DFT results

formula	space group	system	functional	remark	result
GaN	-	interstitial H neighboring interstitial F (H_i–F_i), net spin 1 μB at charge +1 and 0 μB at charge 0, in a metastable form at charge 0	HSE06	the same atoms are lower as another defect; such values missed their lab check	effective phonon energy at charge +1, +1/0 configuration coordinate 37 meV; ΔE_rel at q = 0, initial geometry q = +1 2.14 eV; electron–phonon coupling strength (Huang–Rhys factor) in charge state 0, from the geometry of charge state +1 43; effective phonon energy at charge 0, +1/0 configuration coordinate 49 meV; PL band width W(0 K) for electron capture by the +1 state 0.38 eV
MgO	-	substitutional N on the O site (N_O), net spin 1 μB at charge +2 and 2 μB at charge +1	HSE06	one charge is never the lowest (negative U); a lower electronic state was found; one vibration describes it poorly; such values missed their lab check	effective phonon energy at charge +2, +2/+1 configuration coordinate 109 meV; electron–phonon coupling strength (Huang–Rhys factor) in charge state +1, from the geometry of charge state +2 120; effective phonon energy at charge +1, +2/+1 configuration coordinate 44 meV
InGaZnO4	P2/m	In vacancy neighboring substitutional Mg on the Zn site (V_In–Mg_Zn), with its cations ordered, on the In site with 6 O neighbours at a mean 2.19 Å, net spin 1 μB at charge -2 and 0 μB at charge -3	r2SCAN	the same atoms are lower as another defect; the pair isn't bound at some charges; such values missed their lab check	effective phonon energy at charge -2, -2/-3 configuration coordinate 25 meV; ΔE_rel at q = -3, initial geometry q = -2 0.43 eV; electron–phonon coupling strength (Huang–Rhys factor) in charge state -3, from the geometry of charge state -2 9.0; effective phonon energy at charge -3, -2/-3 configuration coordinate 32 meV; PL band width W(0 K) for electron capture by the -2 state 0.38 eV